First-principles data

Compound & System & Functional & Remark & Infrared intensity per cell for polarization perpendicular to the surface [km/mol] \\
\hline
hydroxylated (101) face of α-cristobalite SiO2 with 4.9 OH nm⁻² present as single silanols & band of the C-H stretch of CH bonded to two C and Ru (5 modes per cell) at the reacting site before the step O-Ru(C5H5)* + H2O → O-Ru(OH)* + CpH (earlier: RuCp2 binds at O-H and loses Cp as CpH), lateral cell size 1.6 nm² & r²SCAN+rVV10 & not checked against measurements & 2.8 \\